DFT results

Q: What does r2SCAN give for Au5Cu (space group Imm2, #44)?
A: The volume is 17.1 Å³/atom.

Task: estimate the optB86b-vdW result for CuLaO2 (space group R-3m, #166).
Answer: volume 18.0 Å³/atom

Task: estimate the r2SCAN result for BiNiLa3 (space group Pnma, #62).
Answer: bulk modulus 45 GPa

Task: estimate the DD-r²SCANH with spin-orbit coupling result for CdCeF6 (space group R-3, #148).
Answer: calculated band gap 8.26 eV